GGA-PBEsol predicts that Ca₅As₇P (space group Cm, No. 8) has a B0 of 49 GPa.

optPBE-vdW gives SrLa₂Te₂F₄ (space group I4/mmm, No. 139) a B0 of 66 GPa.

PET-MAD-S 1.6 (machine-learned potential) gives ScPtZn (space group P6̄2m, No. 189) a B0 of 119 GPa.

GGA-PBEsol predicts that MgHg₃RhNi (space group C2/m, No. 12) has a B0 of 98 GPa.

PET-OMat-S (machine-learned potential) predicts that BeZn3S4 (space group P-43m) has a B0 of 74 GPa.

GGA-PBEsol predicts that Pd₂InF₈ (space group C2/m, No. 12) has a B0 of 39 GPa.

SevenNet-l3i5 (machine-learned potential) gives Ag₂CdGeS₂Se₂ (space group Fmm2, No. 42) a B0 of 48 GPa.

GGA-PBEsol gives SrCu₂Al (space group R3̄m, No. 166) a B0 of 58 GPa.

GGA-PBEsol gives GaSi₂Ge (space group R3m, No. 160) a B0 of 78 GPa.

GGA-PBEsol gives ordered Hf₀.₂₅Zr₀.₇₅RuSb (space group P4̄3m, No. 215) a B0 of 152 GPa.

r²SCAN predicts that CuGeAs₂ (space group I4̄2d, No. 122) has a B0 of 76 GPa.

GGA-PBEsol gives AgCu₂Ga (space group P4/mmm, No. 123) a B0 of 135 GPa.